Simulation summary

Compound	Space group	System	Theory	Remark	Enthalpy relative to the P42/mnm phase [meV atom⁻¹]
cubic CTe2 (carbon ditelluride)	Pa-3	P = 2 GPa	HSE06	doubtful: it includes the strain energy of another functional's geometry	-17.92